First-principles data

Fe$_{2}$BaSb$_{4}$O$_{14}$ (space group C2/c)
functional: PBEsol
net magnetic moment: 0.38 μB/atom

BeCdPb$_{2}$S$_{4}$ (space group P3m1)
functional: HSE06
calculated smallest direct gap: 1.642 eV
hole mass (harmonic mean over directions): 1.229 m_e

CaPb$_{2}$NSb (space group P4/mmm)
functional: HSE06
density of states within about 0.2 eV of the Fermi level: 0.210 states/eV per atom

Ba3La6CoCu2 (space group P-31c)
functional: HSE06
remark: doubtful: it includes the strain energy of another functional's geometry
formation energy: 0.10 eV/atom

InCs$_{2}$I$_{5}$ (space group P4/mmm)
functional: LDA
formation energy: -1.41 eV/atom

BaMoSe4 (space group I41/a)
functional: optPBE-vdW
mean electron effective mass: 0.91 m_e

CdHgS2 (space group Cm)
functional: r2SCAN+SOC
remark: doubtful: it includes the strain energy of another functional's geometry
energy relative to the Pna21 order: -0.661 meV/atom

Sn$_{4}$GeTe$_{5}$ (space group R-3m)
functional: PBEsol
elastic constant C44: 52.89 GPa
Poisson's ratio (Hill average): 0.230
longitudinal speed of sound in a polycrystal: 3.725 km/s
transverse speed of sound in a polycrystal: 2.205 km/s
elastic Debye temperature: 234.1 K
measured: Sn0.8Ge0.2Te (alloy, NaCl type, Fm-3m): Debye temperature = 130 K (powder, effective value for Sn atoms, cubic phase, p-type, Mössbauer recoilless fraction)